Computed values

La7GdO12 in I212121, (101) surface, ending in La3GdO6 over O, from the bulk band edges | DFT-r2SCAN | electron affinity: 0.65 eV
paraguanajuatite (Bi2Se3), (0001) facet, terminated by Se over Bi, from the bulk band edges | DFT-HSE06 | electron affinity: 5.06 eV
FeMoO4 in P2/c, (010) surface, ending in 2 O over Mo, from the bulk band edges | r2SCAN+U | electron affinity: 5.72 eV
Ag2GaAlSe4 (silver gallium aluminum selenide) in I-4, tetragonal, (102) facet, terminated by Se over Ag2GaAlSe2, from the bulk band edges | r2SCAN+rVV10 | electron affinity: 4.55 eV
L-LiTa3O8, (10-1) facet, terminated by O over 2 O and O, from the bulk band edges | DFT-r2SCAN | electron affinity: 5.01 eV
NaAuS4O14 in P21/c, monoclinic, (10-1) facet, terminated by half a layer of O over O, S, 2 O, half a layer of O, S, half a layer of O, O, O, NaAu, O, S, O, O, 2 O, half a layer of O and S, from the bulk band edges | DFT-HSE06 | electron affinity: 6.60 eV
SrPO3F in P21/c, monoclinic, (102) facet, terminated by F (out of SrPO2F) over SrPO2 (out of SrPO2F) and O, from the bulk band edges | DFT-r2SCAN | electron affinity: 0.94 eV
Na2ZnB6O11 in C2/c, monoclinic, (110) facet, terminated by O over Na, O, B, BO and NaBO2, from the bulk band edges | DFT-HSE06 | electron affinity: 0.56 eV
Ag2Ga2TeSe3 in C2, monoclinic, (110) facet, terminated by Te over Ga, from the bulk band edges | r2SCAN+rVV10 | electron affinity: 4.57 eV
La3MoO7 (lanthanum molybdenum oxide) in P212121, orthorhombic, (010) facet, terminated by O over O (out of 3 O), half a layer of La2Mo2, 2 O (out of 3 O), La4O6, O, 3 O and La2Mo2, from the bulk band edges | r2SCAN+U | electron affinity: 2.70 eV
Cu2HgO4 (copper mercury oxide) in I41/amd, tetragonal, (001) facet, terminated by half a layer of Hg over 2 O, from the bulk band edges | DFT-r2SCAN | electron affinity: 5.17 eV
LiWSbO6 in Pbcn, (010) surface, ending in 2 O over Li, from the bulk band edges | DFT-r2SCAN | electron affinity: 5.09 eV
CuCoF4 (copper cobalt fluoride) in Cmmm, orthorhombic, (111) facet, terminated by 2 F over CuCo, from the bulk band edges | r2SCAN+U | electron affinity: 6.17 eV
LaY7O12 (lanthanum yttrium oxide) in I212121, orthorhombic, (101) facet, terminated by O over YO, Y2O2, YO, O and Y, from the bulk band edges | DFT-r2SCAN | electron affinity: 0.81 eV
Ba4Zr3O10 (barium zirconium oxide) in I4/mmm, tetragonal, (001) facet, terminated by O over Ba, from the bulk band edges | DFT-HSE06 | electron affinity: 0.04 eV
Li5La5Si4N12 in P-4b2, tetragonal, (100) facet, terminated by Si over LiN, from the bulk band edges | DFT-HSE06 | electron affinity: 1.28 eV
Bi10Mo3O24 (bismuth molybdenum oxide) in C2, monoclinic, (100) facet, terminated by BiO over O, from the bulk band edges | DFT-r2SCAN | electron affinity: 3.17 eV
Ba2SrWO6 (barium strontium tungsten oxide) in I4/m, tetragonal, (001) facet, terminated by O over 2 Ba, from the bulk band edges | DFT-HSE06 | electron affinity: 0.61 eV
InAl3As4 in P-43m, (100) surface, ending in In (out of InAl) over 2 As, from the bulk band edges | DFT-HSE06 | electron affinity: 2.79 eV
NaErCl4 in P2/c, (100) surface, ending in half a plane of Na over Cl, from the bulk band edges | DFT-HSE06 (remark: 4f levels left out) | electron affinity: 1.34 eV
Cu9O2(PO4)4(OH)2 in P-1, triclinic, (010) facet, terminated by O over CuO, from the bulk band edges | DFT-HSE06 | electron affinity: 4.57 eV
ScCrN2 (scandium chromium nitride) in R-3m, rhombohedral, (10-11) facet, terminated by half a layer of N over half a layer of Cr, half a layer of N and Sc, from the bulk band edges | DFT-HSE06 | electron affinity: 3.01 eV
Hg2CdZnS4 (mercury cadmium zinc sulfide) in I-42m, tetragonal, (001) facet, terminated by half a layer of Hg over 2 S, from the bulk band edges | DFT-r2SCAN | electron affinity: 4.96 eV
gamma-TaON, (100) facet, terminated by N over Ta, from the bulk band edges | DFT-r2SCAN | electron affinity: 4.42 eV
Cu2Ga2Te3S in C2, monoclinic, (11-1) facet, terminated by CuGaTeS over Cu, from the bulk band edges | DFT-HSE06 | electron affinity: 3.80 eV
ReOF4 in C2/c, monoclinic, (100) facet, terminated by half a layer of F over F, 2 F, Re, OF, Re and OF, from the bulk band edges | DFT-HSE06 | electron affinity: 5.54 eV
Cu2ZnSiTe3S in Cm, monoclinic, (11-1) facet, terminated by Te over Si, from the bulk band edges | DFT-HSE06 | electron affinity: 4.36 eV
CaCrTeO6 in P-31c, trigonal, (0001) facet, terminated by half a layer of Ca over 3 O, from the bulk band edges | DFT-r2SCAN | electron affinity: 3.72 eV
Be2Ge2AsP3 in C2, (11-1) surface, ending in P over BeGe, from the bulk band edges | DFT-HSE06 | electron affinity: 4.23 eV
Ag2InAlSe4 (silver indium aluminum selenide) in I-4, tetragonal, (110) facet, terminated by AgAlSe2 over Se, from the bulk band edges | r2SCAN+rVV10 | electron affinity: 4.84 eV
AlOCl in Pca21, orthorhombic, (010) facet, terminated by Cl over Al, from the bulk band edges | r2SCAN+rVV10 | electron affinity: 3.61 eV
β-MgSO4, (100) facet, terminated by O over S and 3 O, from the bulk band edges | DFT-r2SCAN | electron affinity: 3.79 eV